Simulation summary

[r²SCAN+rVV10] PH3/(2×1)-O/W(110) with half a monolayer of threefold-site O, molecular adsorbate, areal density 0.88 nm⁻² (remark: at best metastable, as a reacted form is lower in r2SCAN+rVV10): net charge of the adsorbed species by Bader partitioning = 0.11 e, work function change upon adsorption = -0.60 eV
[rev-vdW-DF2] C2H4 adsorbed on Ir(111) already carrying 3.9 I adatoms per square nanometre, cell cross-section 1.03 nm^2: net charge of the adsorbed species by Bader analysis = -0.21 e, adsorption-induced work function change = 0.03 eV, highest harmonic vibrational frequency of the adsorbate = 3016 cm-1
[r²SCAN+rVV10] WF6 adsorbed on the amorphous SiO2 surface carrying 4.1 OH per square nanometre, molecular adsorbate, areal density 0.69 nm⁻² (remark: one small patch, and a learned potential made the glass; the surface is metastable, as it has a lower form; at best metastable, as a reacted form is lower in r2SCAN+rVV10): net charge of the adsorbed species by Bader partitioning = -0.02 e, adsorption-induced change in vacuum level, ΔE_vac = -0.04 eV
[r²SCAN+rVV10] atomic F adsorbed on Si(100)-(2×1), with one OH and one H on each dimer, and every OH on the same side of the row, coverage 0.85 per nm² (remark: a bond of the surface opens; some Bader basins are ill defined): net charge of the adsorbed species by Bader partitioning = -0.90 e
[rev-vdW-DF2] NH/Ru(0001) with 9.8 NH nm⁻² preadsorbed, cell cross-section 1.02 nm^2: net charge of the adsorbed species by Bader analysis = -0.62 e, adsorption-induced work function change = -0.23 eV, highest harmonic vibrational frequency of the adsorbate = 3303 cm-1
[r²SCAN+rVV10] PH3 adsorbed on bare β-Si3N4(0001), coverage 0.67 per nm², intact (remark: the surface is metastable, as it has a lower form; at best metastable, as a reacted form is lower in r2SCAN+rVV10): net charge of the adsorbed species by Bader partitioning = 0.07 e, adsorption-induced change in vacuum level, ΔE_vac = -0.68 eV
[rev-vdW-DF2] NH adsorbed on Rh(111) precovered with 6.0 NH per nm², 1.01 nm² cell: net charge of the adsorbed species by Bader analysis = -0.52 e, adsorption-induced work function change = -0.27 eV, highest harmonic vibrational frequency of the adsorbate = 3350 cm-1
[rev-vdW-DF2] PF2 adsorbed on Mo/N-terminated β-Mo2N(001) (remark: some starts fell apart, so it may be short-lived): net charge of the adsorbed species by Bader analysis = -0.62 e, adsorbate-induced work function change, one adsorbate per 1.08 nm² = 0.48 eV, highest harmonic vibrational frequency of the adsorbate = 738 cm-1
[rev-vdW-DF2] SiH4 adsorbed on Mo(110) already carrying 7.1 F adatoms per square nanometre, cell cross-section 1.12 nm^2 (remark: the layer rearranges into a higher form than its reference, and a lower one may exist; an adsorbed state may be short-lived; it may split as it lands): net charge of the adsorbed species by Bader analysis = -0.60 e, adsorption-induced work function change = -0.55 eV, highest harmonic vibrational frequency of the adsorbate = 2164 cm-1
[r²SCAN+rVV10] pyrrole adsorbed on hydroxylated α-Al2O3(0001), with 15.3 bridging OH per nm², molecular adsorbate, areal density 0.73 nm⁻²: net charge of the adsorbed species by Bader partitioning = -0.03 e, adsorption-induced change in vacuum level, ΔE_vac = 0.55 eV
[r²SCAN+rVV10] Cl2 adsorbed on Ge(100)-(2×1), with one Cl on each dimer atom, coverage 0.78 per nm², intact (remark: at best metastable, as a reacted form is lower in r2SCAN+rVV10): net charge of the adsorbed species by Bader partitioning = -0.03 e, adsorption-induced change in vacuum level, ΔE_vac = 0.07 eV
[r²SCAN+rVV10] CF2 adsorbed on bare C54-TiSi2(001), coverage 0.64 per nm², intact (remark: a lower site may have been missed; the thin slab distorts; the surface is metastable, as it has a lower form; at best metastable, as a reacted form is lower in r2SCAN+rVV10): net charge of the adsorbed species by Bader partitioning = -1.74 e, work function change upon adsorption = 0.11 eV
[r²SCAN+rVV10] H2S adsorbed on chlorinated monoclinic HfO2(-111), with 2.3 terminal Cl and 6.9 bridging Cl per nm², coverage 0.76 per nm², intact: net charge of the adsorbed species by Bader partitioning = 0.02 e, adsorption-induced change in vacuum level, ΔE_vac = 0.00 eV
[r²SCAN+rVV10] SiH3(NMe2) adsorbed on a free monolayer of WS2, molecular adsorbate, areal density 0.72 nm⁻²: net charge of the adsorbed species by Bader partitioning = 0.02 e, adsorption-induced change in vacuum level, ΔE_vac = -0.15 eV
[rev-vdW-DF2] AlCl3 adsorbed on Al-terminated RuAl(100) precovered with 3.1 (Cp) per nm², cell cross-section 1.61 nm^2 (remark: an adsorbed state may be short-lived): net charge of the adsorbed species by Bader analysis = -0.07 e, adsorption-induced work function change = 1.07 eV, highest harmonic vibrational frequency of the adsorbate = 531 cm-1
[rev-vdW-DF2] AlH3I adsorbed on the Al-terminated (110) surface of γ-TiAl (remark: a bond is so stretched that an adsorbate may be little more than its pieces): net charge of the adsorbed species by Bader analysis = -1.79 e, adsorbate-induced work function change, one adsorbate per 1.37 nm² = 0.41 eV, highest harmonic vibrational frequency of the adsorbate = 1333 cm-1